Computed values

Q: What does HSE06 give for FeSi4As2P2 [P1]?
A: The ΔH_mix relative to FeSi4P4 (P1) and FeSi4As4 (P1) is 15.14 meV atom⁻¹.